According to r2SCAN with HSE06 band edges, an yttrium vacancy (V<sub>Y</sub>) in Ga<sub>2</sub>O<sub>9</sub>Y<sub>4</sub> [P2<sub>1</sub>/c] (crystallographic site 4e at (0.41, 0.63, 0.06), synthesis conditions most favoring the defect) (remark: further charges may be stable) has a formation energy with Fermi level at valence band top (charge -3) of 10.49 eV.